Simulation summary

PBE run on VBeC (P4/nmm) finished: volume per atom = 8.0 Å^3/atom
r2SCAN run on L12 GdAl3 finished: max. atomic moment = 7.19 μ_B, saturation magnetisation μ_0M_s = 0.00 T, unsigned degree of spin polarisation at E_F = 0.0 %, energetic preference for ferromagnetism over the lowest-lying alternative ordering = -50 meV per magnetic atom